Simulation summary

ScBa2NbO6 (#123), on the lattice of ScPb2NbO6; DFT (PBEsol); mean distance to the nearest neighbour 2.138 Å; mean distance from the Ba site to its 12 nearest neighbours 2.868 Å
Zr2SiN4 (R3m), on the lattice of Ge2SiN4; DFT (PBEsol); mean distance to the nearest neighbour 1.788 Å; mean distance from the Zr site to its first shell of neighbours 2.020 Å
MnFePtNi9 (#99), +1.5% shear strain between [001] and [110]; DFT (PBEsol); mean distance to the nearest neighbour 2.460 Å; shortest distance from Mn to its first shell of neighbours 2.468 Å; longest distance from Mn to its first shell of neighbours 2.508 Å
Al2SnWO8 (#8), +1.12% shear strain between [100] and [010]; DFT (PBE); mean distance to the nearest neighbour 1.853 Å; shortest distance from O to its first shell of neighbours 1.720 Å; longest distance from O to its first shell of neighbours 2.149 Å
Ag3SBr (#146), on the lattice of Ag3SI; r2SCAN meta-GGA; mean distance to the nearest neighbour 2.625 Å; mean distance from the Br site to its 6 nearest neighbours 3.077 Å
wurtzite CdS (P63mc), +2% uniaxial strain along [11-20], other dimensions held; DFT (PBEsol); mean distance to the nearest neighbour 2.540 Å; shortest distance from S to its first shell of neighbours 2.540 Å; longest distance from S to its first shell of neighbours 2.546 Å
VMoSe3S (#156), on the lattice of WMoSe3S; PBE+D3(BJ); mean distance to the nearest neighbour 2.461 Å; mean distance from the V site to its 6 nearest neighbours 2.471 Å
infinite-layer CaCoO2 (#123), +1.6% uniaxial strain along [100], other dimensions held; DFT (PBE); mean distance to the nearest neighbour 2.065 Å; shortest distance from Ca to its first shell of neighbours 2.502 Å; longest distance from Ca to its first shell of neighbours 2.526 Å
CuGaZn (Pmmm), on the lattice of CuGaAl; DFT (PBEsol); mean distance to the nearest neighbour 2.498 Å; mean distance from the Zn site to its 4 nearest neighbours 2.507 Å
Cs2TiF6 (#164), on the lattice of Tl2TiF6; DFT (PBE); mean distance to the nearest neighbour 2.145 Å; mean distance from the Cs site to its 12 nearest neighbours 3.105 Å
LaYAl2O6 (#155), +0.75% biaxial strain in the (10-10) plane; DFT (PBE) (remark: doubtful: the cells may differ in a second way, such as a distortion that only some of them made, so their differences needn't come from the stated change); mean distance to the nearest neighbour 2.004 Å; shortest distance from La to its first shell of neighbours 2.401 Å; longest distance from La to its first shell of neighbours 2.479 Å; strain normal to the (10-10) plane -0.526 %
CrO3 (#40), +1% uniaxial strain along [100]; r2SCAN+D3(BJ) (remark: doubtful); mean distance to the nearest neighbour 1.628 Å; shortest distance from Cr to its first shell of neighbours 1.584 Å
beta-PbO2 (#136), +1.6% uniaxial strain along [110], other dimensions held; DFT (PBE); mean distance to the nearest neighbour 2.212 Å; shortest distance from Pb to its first shell of neighbours 2.205 Å; longest distance from Pb to its first shell of neighbours 2.252 Å
AuInSe2 (#140), on the lattice of TlInSe2; r2SCAN meta-GGA; mean distance to the nearest neighbour 2.852 Å; mean distance from the Au site to its 10 nearest neighbours 3.473 Å
TiNbGeSi3 (C2), +1% uniaxial strain along [100], other dimensions held; DFT (PBEsol); mean distance to the nearest neighbour 2.562 Å; shortest distance from Si to its first shell of neighbours 2.546 Å; longest distance from Si to its first shell of neighbours 3.281 Å
Cd3ZnSe4 (P-43m), on the lattice of Cd3ZnS4; DFT (PBE); mean distance to the nearest neighbour 2.452 Å; mean distance from the Se site to its 4 nearest neighbours 2.517 Å
Ge2BiSbTeSe4 (#8), -3.6% biaxial strain in the (100) plane, other dimensions held; DFT (PBE); mean distance to the nearest neighbour 2.669 Å; shortest distance from Ge to its first shell of neighbours 2.562 Å; longest distance from Ge to its first shell of neighbours 2.858 Å
ordered Sr0.5Ca0.5TiO3 (#123), on the lattice of SrCaZr2O6; DFT (PBE); mean distance to the nearest neighbour 2.237 Å; mean distance from the Ti site to its 6 nearest neighbours 2.078 Å
GeS2, 2D form, -1.5% uniaxial strain in its plane, at right angles to a shortest lattice vector; DFT (PBEsol); mean distance to the nearest neighbour 2.235 Å; height between the outermost atoms 2.867 Å; shortest distance from S to its first shell of neighbours 2.232 Å; longest distance from S to its first shell of neighbours 2.241 Å; transverse strain in the plane -0.071 %
Ba3In2O3Se3 (#44), on the lattice of Ba3In2O3S3; r2SCAN meta-GGA; mean distance to the nearest neighbour 2.418 Å; mean distance from the Se site to its first shell of neighbours 2.615 Å
CrPO4, 2D form; DFT (PBE); mean distance to the nearest neighbour 1.643 Å; height between the outermost atoms 2.905 Å; lattice constant a 6.362 Å; lattice constant b 9.089 Å; mean distance from the O site to its first shell of neighbours 1.576 Å
Ta2WReS8 (Pmm2), +2% biaxial strain in the (010) plane, other dimensions held; PBE+D3(BJ); mean distance to the nearest neighbour 2.425 Å; shortest distance from Ta to its first shell of neighbours 2.452 Å; longest distance from Ta to its first shell of neighbours 2.469 Å
In2NAs (Pmn21), +3.6% biaxial strain in the (001) plane, other dimensions held; DFT (PBE); mean distance to the nearest neighbour 2.351 Å; shortest distance from In to its first shell of neighbours 2.232 Å; longest distance from In to its first shell of neighbours 2.357 Å
CdGeP2 (#122), on the lattice of CdGeAs2; r2SCAN meta-GGA; mean distance to the nearest neighbour 2.487 Å; mean distance from the P site to its 4 nearest neighbours 2.551 Å
LaLuO3 (#156), +1.5% biaxial strain in the (0001) plane, other dimensions held; DFT (PBE); mean distance to the nearest neighbour 2.348 Å; shortest distance from O to its first shell of neighbours 2.180 Å; longest distance from O to its first shell of neighbours 3.169 Å
Zr2Si (#140), +4.5% biaxial strain in the (001) plane, other dimensions held; DFT (PBEsol); mean distance to the nearest neighbour 2.809 Å; shortest distance from Zr to its first shell of neighbours 2.898 Å; longest distance from Zr to its first shell of neighbours 3.651 Å
Cs4LiFeBr8 (P4/mmm), +4.5% biaxial strain in the (001) plane, other dimensions held; DFT (PBEsol); mean distance to the nearest neighbour 2.809 Å; shortest distance from Fe to its first shell of neighbours 2.341 Å; longest distance from Fe to its first shell of neighbours 2.341 Å
Co3Pd2Ni2 (#160), +1.6% biaxial strain in the (0001) plane, other dimensions held; DFT (PBE); mean distance to the nearest neighbour 2.555 Å; shortest distance from Pd to its first shell of neighbours 2.658 Å; longest distance from Pd to its first shell of neighbours 2.681 Å
HfZr2NbO8 (Pmm2), +2% biaxial strain in the (001) plane, other dimensions held; DFT (PBEsol); mean distance to the nearest neighbour 2.079 Å; shortest distance from Hf to its first shell of neighbours 2.078 Å; longest distance from Hf to its first shell of neighbours 2.080 Å
CuGaF2Cl2 (#99), on the lattice of CuAlF2Cl2; PBE+D3(BJ) (remark: doubtful); mean distance to the nearest neighbour 2.003 Å; mean distance from the Ga site to its 4 nearest neighbours 1.867 Å
SrPtSb (P-6m2), +1.5% biaxial strain in the (0001) plane, other dimensions held; DFT (PBEsol); mean distance to the nearest neighbour 2.913 Å; shortest distance from Pt to its first shell of neighbours 2.643 Å; longest distance from Pt to its first shell of neighbours 2.643 Å
Fe7Co (#12), +3% uniaxial strain along [001], other dimensions held; DFT (PBE); mean distance to the nearest neighbour 2.462 Å; shortest distance from Co to its first shell of neighbours 2.462 Å; longest distance from Co to its first shell of neighbours 2.536 Å